bare Ru(0001) slab, dichlorobis(cyclopentadienyl)hafnium adsorbed on a full inhibitor layer of aniline (bound by aniline → C6H6N* + ½ H2; 1.9 per nm²), less one molecule per cell,, 1.57 nm² cell / r2SCAN+rVV10 / nearest-neighbor distance from the molecule's Hf to surface Ru 3.10 angstrom / nearest-neighbor distance from the molecule's Cl to surface Ru 2.43 angstrom / Hf height of the precursor above the pristine layer's top heavy atom 0.8 angstrom / adsorbate net charge from Bader analysis -0.22 e